Task: estimate the ωB97M-V/SMD//B3LYP-D4 with no outer waters result for the [Ir(NO$_{3}$)(H$_{2}$O)$_{5}$]2+ cation in aqueous media (octahedral, singlet, ligand bound by 1 O; ligand, in any protonation state: nitrate).
Answer: WBI(Ir–O_ligand) 0.44, min. Ir–O(aqua) Wiberg bond order (WBO) 0.36 and largest Ir–O(water) Wiberg bond index 0.40